DFT results

1. SrMn₂N₃ [Cmcm]: MS-B86bl electronic DOS in a window of about ±0.4 eV centered on the Fermi energy 0.553 states/eV per atom
2. OsTlBr₆ [R3̄m], in the unit cell of OsTlCl₆: DFT-r2SCAN highest spin moment of any atom 1.650 μ_B
3. Mn₂NiO₈ [P3̄], collinear up-up-down state: PBEsol+SOC highest spin moment of any atom 1.130 μ_B, largest single-atom μ_orb (magnitude) 0.114 μ_B, relative energy E_rel (ferromagnetic start = 0) -3.923 meV per Ni atom
4. Mn3Pt4Cu [P4/mmm]: DFT-PBEsol (remark: not the ground state) ρ 14.94 g/cm3, avg. NN distance r_NN 2.649 angstrom, a-axis length 2.830 angstrom, lattice constant c 14.00 angstrom, Mn-site bond length averaged over the 12 nearest neighbours 2.722 angstrom
5. Mg₄S₂I₃Br [Cm], in the unit cell of Mg₄Se₂I₃Br: r2SCAN+D3(BJ) harmonic mean of the directional hole effective masses 0.621 m₀, G_H 11.79 GPa, E_VRH 28.96 GPa, Poisson's ratio (Voigt–Reuss–Hill average) 0.229
6. MgSr [Pm-3m]: DFT-HSE06 calculated energy gap 0.00 eV
7. Li₂SnF₆ (lithium hexafluorostannate) [P321], under biaxial strain of -1% in the (101̄0) plane: evGW0@r2SCAN (remark: doubtful: the cell may not be fully relaxed) calculated smallest valence-to-conduction band gap at the same k-point 10.74 eV
8. NaLaTl₂I₆ [R3]: PET-OMat-S (machine-learned potential) volume per atom 47.3 Å³/atom
9. VSn₂PtTe₈ [P3̄m1]: r2SCAN+SOC electronic DOS in a window of about ±0.4 eV centered on the Fermi energy 0.523 states/eV per atom, highest spin moment of any atom 2.035 μ_B, largest single-atom μ_orb (magnitude) 0.047 μ_B
10. GaBrI₂ [P1̄], under 4 GPa: PBE0 calculated energy gap 3.14 eV
11. MnCo₂Fe₉ [P4/mmm]: DFT-HSE06 (remark: doubtful: the cell isn't fully relaxed) electronic DOS in a window of about ±0.4 eV centered on the Fermi energy 0.464 states/eV per atom, spin polarisation near the Fermi level -47.97 %, highest spin moment of any atom 3.741 μ_B
12. ordered AlP₀.₆₂₅Sb₀.₃₇₅ [Amm2]: DFT-r2SCAN (remark: doubtful) conduction-band effective mass 0.35 m₀
13. natrochalcite-type RbH₃Cu₂S₂O₁₀: DFT-PBEsol (remark: not the ground state) magnetic moment 0.11 μB per atom
14. Zn3Sb2 [R-3c]: DFT-r2SCAN ρ 6.572 g/cm3, avg. NN distance r_NN 2.672 angstrom, a-axis length 6.736 angstrom, lattice constant c 16.96 angstrom, shortest interatomic distance involving Zn 2.672 angstrom [measured: Zn3Sb2 (phase not stated): density 6.3 g/cm³]
15. Ti5FeZn4 [P4/mmm]: DFT-r2SCAN (remark: doubtful) volume per atom 15.0 Å³/atom
16. In₅GaAl₂N₄As₄ [Pm]: DFT-r2SCAN ρ 5.603 g/cm3, avg. NN distance r_NN 2.144 angstrom, a-axis length 6.605 angstrom, lattice parameter b 3.793 angstrom, lattice constant c 12.65 angstrom, angle β between the conventional lattice vectors a and c 99.90 °